Hf2Ir3Ni4 (C2/m) by PET-OMat-S (machine-learned potential) -> compression modulus 216 GPa
CsSrP (#129), keeping the CsCaP lattice by MACE-MPA-0 (machine-learned potential) -> compression modulus 43 GPa
C10H34N4Rb2O22P4 (#2) by rVV10 -> compression modulus 22 GPa
BaCa3O4 (Cmmm) by DFT-r2SCAN -> compression modulus 101 GPa
Ni7Hg (#225) by DFT-PBEsol -> compression modulus 205 GPa
NiPd4In (#65) by DFT-r2SCAN -> compression modulus 166 GPa
In6Se3S2 (#166) by PET-OMat-S (machine-learned potential) -> compression modulus 35 GPa
CuIn2SbSe2 (I-4m2) by DFT-PBEsol -> compression modulus 54 GPa
SnSTe (#216), keeping the ReSTe lattice by DFT-HSE06 -> compression modulus 124 GPa
WSi (P213) by DFT-PBEsol -> compression modulus 251 GPa
C4H4Br2HgN2 (#15) by rVV10 -> compression modulus 17 GPa
BaAg2PbSSe3 (#8) by MACE-MPA-0 (machine-learned potential) -> compression modulus 36 GPa